DFT results

- LaRhGe3 (I4mm), r2SCAN structure: LAK + Boltzmann transport with a constant mean free path (remark: the same calculation in r2SCAN missed its lab check) apparent carrier density from the size of the mean Hall coefficient at 295 K 4.28 ×10²² cm⁻³, Hall mobility at 295 K per nm of mean free path 0.753 cm²/(V s)
- BaRu₃Sn₆ (Cmcm), DFT-r2SCAN optimised structure, c0 < a0 < b0: LAK + Boltzmann transport with a constant mean free path (remark: the same calculation in r2SCAN missed its lab check; so anisotropic that a polycrystal's value can lie far from the mean) apparent carrier density from the size of the mean Hall coefficient at 295 K 0.926 ×10²² cm⁻³, Hall mobility at 295 K per nm of mean free path 1.83 cm²/(V s)
- Pt₅Se₄ (P2₁/c), crystal structure from r2SCAN, cell edges b, a, c in order of increasing length: r2SCAN + Boltzmann transport with a constant mean free path (remark: this method missed its lab check; the bands' parts of the mean Hall coefficient nearly cancel, so unequal scattering could change even its sign) apparent carrier density from the size of the mean Hall coefficient at 295 K 2.34 ×10²² cm⁻³, Hall mobility at 295 K per nm of mean free path 1.12 cm²/(V s)
- ZrRhSn (P-62c), r2SCAN structure: LAK + Boltzmann transport with a constant mean free path (remark: the same calculation in r2SCAN missed its lab check; so anisotropic that a polycrystal's value can lie far from the mean) apparent carrier density from the size of the mean Hall coefficient at 295 K 0.493 ×10²² cm⁻³, Hall mobility at 295 K per nm of mean free path 3.57 cm²/(V s)
- Zr₂NiAs₂ (P6₃/mmc), geometry optimized at the r²SCAN level: r2SCAN + Boltzmann transport with a constant mean free path (remark: this method missed its lab check) apparent carrier density from the size of the mean Hall coefficient at 295 K 0.236 ×10²² cm⁻³, Hall mobility at 295 K per nm of mean free path 5.82 cm²/(V s)
- Ca₂Rh₅B₄ (Fmmm), r²SCAN geometry, a < b < c setting: LAK + Boltzmann transport with a constant mean free path (remark: the same calculation in r2SCAN missed its lab check) apparent carrier density from the size of the mean Hall coefficient at 295 K 1.17 ×10²² cm⁻³, Hall mobility at 295 K per nm of mean free path 2.96 cm²/(V s)
- LuB4 (P4/mbm), r2SCAN structure: HSE06 + Boltzmann transport with a constant mean free path (remark: the same calculation in r2SCAN missed its lab check; so anisotropic that a polycrystal's value can lie far from the mean) apparent carrier density from the size of the mean Hall coefficient at 295 K 1.24 ×10²² cm⁻³, Hall mobility at 295 K per nm of mean free path 1.69 cm²/(V s)
- L12 LuPd₃, geometry optimized at the r²SCAN level: r2SCAN + Boltzmann transport with a constant mean free path (remark: this method missed its lab check) apparent carrier density from the size of the mean Hall coefficient at 295 K 2.00 ×10²² cm⁻³, Hall mobility at 295 K per nm of mean free path 2.32 cm²/(V s)
- bcc barium metal, geometry optimized at the r²SCAN level: LAK + Boltzmann transport with a constant mean free path (remark: the same calculation in r2SCAN missed its lab check; the structure isn't fully relaxed) apparent carrier density from the size of the mean Hall coefficient at 295 K 1.09 ×10²² cm⁻³, Hall mobility at 295 K per nm of mean free path 2.30 cm²/(V s)
- Bi₃Se₄ (R3̄m), geometry optimized at the r²SCAN level: r2SCAN + Boltzmann transport with a constant mean free path (remark: this method missed its lab check; without dispersion, so weakly bound layers or chains may lie too far apart; so anisotropic that a polycrystal's value can lie far from the mean) apparent carrier density from the size of the mean Hall coefficient at 295 K 1.11 ×10²² cm⁻³, Hall mobility at 295 K per nm of mean free path 1.68 cm²/(V s)
- KHg₂ (Imma), r²SCAN geometry, a < b < c setting: LAK + Boltzmann transport with a constant mean free path (remark: the same calculation in r2SCAN missed its lab check) apparent carrier density from the size of the mean Hall coefficient at 295 K 1.75 ×10²² cm⁻³, Hall mobility at 295 K per nm of mean free path 1.95 cm²/(V s)
- Tl (Im-3m), r2SCAN structure: PBEsol + Boltzmann transport with a constant mean free path (remark: the same calculation in r2SCAN missed its lab check; the lattice has imaginary phonons at 295 K in one or more functionals) apparent carrier density from the size of the mean Hall coefficient at 295 K 14.1 ×10²² cm⁻³, Hall mobility at 295 K per nm of mean free path 0.460 cm²/(V s)
- LiCaGe₂ (Pnma), crystal structure from r2SCAN, cell edges b, a, c in order of increasing length: PBEsol + Boltzmann transport with a constant mean free path (remark: the same calculation in r2SCAN missed its lab check; so anisotropic that a polycrystal's value can lie far from the mean) apparent carrier density from the size of the mean Hall coefficient at 295 K 0.879 ×10²² cm⁻³, Hall mobility at 295 K per nm of mean free path 2.49 cm²/(V s)
- Lu₂AlSi₂ (Immm), r²SCAN geometry, a < b < c setting: PBEsol + Boltzmann transport with a constant mean free path (remark: the same calculation in r2SCAN missed its lab check; so anisotropic that a polycrystal's value can lie far from the mean) apparent carrier density from the size of the mean Hall coefficient at 295 K 1.50 ×10²² cm⁻³, Hall mobility at 295 K per nm of mean free path 2.82 cm²/(V s)
- LaGeI (P3̄m1), geometry optimized at the r²SCAN level: r2SCAN + spin-orbit coupling + Boltzmann transport with a constant mean free path (remark: the same calculation in r2SCAN missed its lab check; without dispersion, so weakly bound layers or chains may lie too far apart; so anisotropic that a polycrystal's value can lie far from the mean; numerically unsure, as it hardly conducts in one direction) apparent carrier density from the size of the mean Hall coefficient at 295 K 0.231 ×10²² cm⁻³
- A15 Mo₃Pt, geometry optimized at the r²SCAN level: HSE06 + Boltzmann transport with a constant mean free path (remark: the same calculation in r2SCAN missed its lab check; the lattice has imaginary phonons at 295 K in one or more functionals) apparent carrier density from the size of the mean Hall coefficient at 295 K 36.9 ×10²² cm⁻³, Hall mobility at 295 K per nm of mean free path 0.170 cm²/(V s)
- ScPtSi (Pnma), crystal structure from r2SCAN, cell edges b, a, c in order of increasing length: r2SCAN + spin-orbit coupling + Boltzmann transport with a constant mean free path (remark: the same calculation in r2SCAN missed its lab check; so anisotropic that a polycrystal's value can lie far from the mean) apparent carrier density from the size of the mean Hall coefficient at 295 K 1.77 ×10²² cm⁻³, Hall mobility at 295 K per nm of mean free path 1.85 cm²/(V s)
- Mg3Pt2Al (Fd-3m), r2SCAN structure: LAK + Boltzmann transport with a constant mean free path (remark: the same calculation in r2SCAN missed its lab check) apparent carrier density from the size of the mean Hall coefficient at 295 K 5.68 ×10²² cm⁻³, Hall mobility at 295 K per nm of mean free path 0.621 cm²/(V s)
- ScFeB₄ (Pbam), DFT-r2SCAN optimised structure, c0 < a0 < b0: LAK + Boltzmann transport with a constant mean free path (remark: the same calculation in r2SCAN missed its lab check) apparent carrier density from the size of the mean Hall coefficient at 295 K 1.55 ×10²² cm⁻³, Hall mobility at 295 K per nm of mean free path 1.51 cm²/(V s)
- Ta₅N₆ (P6₃/mcm), geometry optimized at the r²SCAN level: r2SCAN + spin-orbit coupling + Boltzmann transport with a constant mean free path (remark: the same calculation in r2SCAN missed its lab check) apparent carrier density from the size of the mean Hall coefficient at 295 K 1.38 ×10²² cm⁻³, Hall mobility at 295 K per nm of mean free path 2.38 cm²/(V s)
- antiperovskite Ni₃InN, geometry optimized at the r²SCAN level: r2SCAN + Boltzmann transport with a constant mean free path (remark: this method missed its lab check) apparent carrier density from the size of the mean Hall coefficient at 295 K 0.953 ×10²² cm⁻³, Hall mobility at 295 K per nm of mean free path 3.20 cm²/(V s)
- Zr5CuBi3 (P63/mcm), r2SCAN structure: PBEsol + Boltzmann transport with a constant mean free path (remark: the same calculation in r2SCAN missed its lab check; so anisotropic that a polycrystal's value can lie far from the mean) apparent carrier density from the size of the mean Hall coefficient at 295 K 4.75 ×10²² cm⁻³, Hall mobility at 295 K per nm of mean free path 0.543 cm²/(V s)
- Nb₂B₃ (Cmcm), DFT-r2SCAN optimised structure, c0 < a0 < b0: LAK + Boltzmann transport with a constant mean free path (remark: the same calculation in r2SCAN missed its lab check) apparent carrier density from the size of the mean Hall coefficient at 295 K 12.8 ×10²² cm⁻³, Hall mobility at 295 K per nm of mean free path 0.450 cm²/(V s)
- LuGe₂ (Cmcm), DFT-r2SCAN optimised structure, c0 < a0 < b0: LAK + Boltzmann transport with a constant mean free path (remark: the same calculation in r2SCAN missed its lab check; so anisotropic that a polycrystal's value can lie far from the mean) apparent carrier density from the size of the mean Hall coefficient at 295 K 2.09 ×10²² cm⁻³, Hall mobility at 295 K per nm of mean free path 2.30 cm²/(V s)
- Li₄RhH₄ (I4/m), geometry optimized at the r²SCAN level: PBEsol + Boltzmann transport with a constant mean free path (remark: the same calculation in r2SCAN missed its lab check) apparent carrier density from the size of the mean Hall coefficient at 295 K 2.12 ×10²² cm⁻³, Hall mobility at 295 K per nm of mean free path 1.49 cm²/(V s)
- Li₂Ca (Fd3̄m), geometry optimized at the r²SCAN level: HSE06 + Boltzmann transport with a constant mean free path (remark: the same calculation in r2SCAN missed its lab check) apparent carrier density from the size of the mean Hall coefficient at 295 K 4.46 ×10²² cm⁻³, Hall mobility at 295 K per nm of mean free path 1.29 cm²/(V s)
- Hg₃Tl (Pm3̄m), geometry optimized at the r²SCAN level: HSE06 + Boltzmann transport with a constant mean free path (remark: the same calculation in r2SCAN missed its lab check) apparent carrier density from the size of the mean Hall coefficient at 295 K 1.03 ×10²² cm⁻³, Hall mobility at 295 K per nm of mean free path 4.32 cm²/(V s)
- BaCd (Pm3̄m), geometry optimized at the r²SCAN level: r2SCAN + Boltzmann transport with a constant mean free path (remark: this method missed its lab check) apparent carrier density from the size of the mean Hall coefficient at 295 K 3.40 ×10²² cm⁻³, Hall mobility at 295 K per nm of mean free path 1.16 cm²/(V s)
- NbNi3 (Pmmn), r2SCAN structure, axes a < c < b: LAK + Boltzmann transport with a constant mean free path (remark: the same calculation in r2SCAN missed its lab check; so anisotropic that a polycrystal's value can lie far from the mean) apparent carrier density from the size of the mean Hall coefficient at 295 K 3.33 ×10²² cm⁻³, Hall mobility at 295 K per nm of mean free path 1.37 cm²/(V s)
- InMo₆Se₈ Chevrel phase, geometry optimized at the r²SCAN level: HSE06 + Boltzmann transport with a constant mean free path (remark: the same calculation in r2SCAN missed its lab check) apparent carrier density from the size of the mean Hall coefficient at 295 K 1.79 ×10²² cm⁻³, Hall mobility at 295 K per nm of mean free path 0.799 cm²/(V s)
- ThCr2Si2-type BaRh₂As₂, geometry optimized at the r²SCAN level: HSE06 + Boltzmann transport with a constant mean free path (remark: the same calculation in r2SCAN missed its lab check; the mean Hall coefficient's sign depends on the scattering that is assumed) apparent carrier density from the size of the mean Hall coefficient at 295 K 14.9 ×10²² cm⁻³, Hall mobility at 295 K per nm of mean free path 0.253 cm²/(V s)
- YCoGe₂ (Cmcm), DFT-r2SCAN optimised structure, c0 < a0 < b0: HSE06 + Boltzmann transport with a constant mean free path (remark: the same calculation in r2SCAN missed its lab check; so anisotropic that a polycrystal's value can lie far from the mean) apparent carrier density from the size of the mean Hall coefficient at 295 K 6.09 ×10²² cm⁻³, Hall mobility at 295 K per nm of mean free path 0.748 cm²/(V s)